Calculated properties

* bcc Mo asymmetric Σ75 (3 -4 0)/(2 -11 10) GB, 52.2° misorientation, with interstitial C, number 118 of 140 candidate sites, most stable first, ranked by a machine-learned force field, solute areal density 0.67 nm⁻²: r2SCAN + Landauer transport (remark: this method missed its lab check on pure metals' clean boundaries) solute-induced increase in specific grain boundary resistance 0.023 fΩ m², AR 0.968 fΩ m², 1 − T̄ for electrons incident from the (3 -4 0) grain (T̄ = mean transmission probability) 53.6 %, 1 − T̄ for electrons incident from the (2 -11 10) grain (T̄ = mean transmission probability) 52.9 %, ballistic Landauer conductance per unit area 0.5503 ×10¹⁵ S/m²
* Si substituting for Ni at the Σ5 (310)[001] symmetric tilt grain boundary in CsCl-type NiAl, 1.29 solute atoms per nm²: LAK + Landauer transport (remark: the same calculation in r2SCAN missed its lab check on pure metals' clean boundaries; may not be converged) solute-induced increase in specific grain boundary resistance 0.125 fΩ m², AR 0.720 fΩ m², average electron reflection coefficient 41.8 %, ballistic Landauer conductance per unit area 0.5810 ×10¹⁵ S/m²
* Mo segregated at the fcc Cu Σ5 (310)[001] symmetric tilt GB, sitting substitutionally on Cu positions, solute excess counted as 4.95 solute atoms per nm²: r2SCAN + Landauer transport (remark: this method missed its lab check on pure metals' clean boundaries; what a magnetic solute adds depends strongly on the functional; the functionals differ on the solute's moment; may not be converged) solute-induced increase in specific grain boundary resistance 0.573 fΩ m², AR 0.726 fΩ m², average electron reflection coefficient 45.4 %, ballistic Landauer conductance per unit area 0.6256 ×10¹⁵ S/m²
* F segregated at the fcc Rh Σ5 (310)[001] symmetric tilt GB, interstitial solute, areal density 1.09 nm⁻²: r2SCAN + Landauer transport (remark: this method missed its lab check on pure metals' clean boundaries; may not be converged) solute-induced increase in specific grain boundary resistance -0.027 fΩ m², AR 0.498 fΩ m², average electron reflection coefficient 54.1 %, ballistic Landauer conductance per unit area 1.086 ×10¹⁵ S/m²
* Si at a (10-11)[1-210] STGB in hcp Ru, sitting substitutionally on Ru positions, solute excess counted as 7.6 solute atoms per nm²: r2SCAN + Landauer transport (remark: this method missed its lab check on pure metals' clean boundaries; may not be converged) solute-induced increase in specific grain boundary resistance 0.302 fΩ m², AR 0.587 fΩ m², average electron reflection coefficient 48.8 %, ballistic Landauer conductance per unit area 0.8315 ×10¹⁵ S/m²
* Si substituting for Al at the Σ3 (111)[1-10] symmetric tilt grain boundary in CsCl-type RuAl, 6.49 solute atoms per nm²: r2SCAN + Landauer transport (remark: this method missed its lab check on pure metals' clean boundaries; the solute hardly binds there; the solute's site lies off the boundary plane; may not be converged) solute-induced increase in specific grain boundary resistance 0.030 fΩ m², AR 1.53 fΩ m², average electron reflection coefficient 68.0 %, ballistic Landauer conductance per unit area 0.4436 ×10¹⁵ S/m²
* Mg at the Σ5 (210)[001] symmetric tilt grain boundary in fcc Ir, substituting for Ir, 1.21 solute atoms per nm²: LAK + Landauer transport (remark: the same calculation in r2SCAN missed its lab check on pure metals' clean boundaries; may not be converged) solute-induced increase in specific grain boundary resistance 0.082 fΩ m², AR 0.566 fΩ m², average electron reflection coefficient 53.4 %, ballistic Landauer conductance per unit area 0.9420 ×10¹⁵ S/m²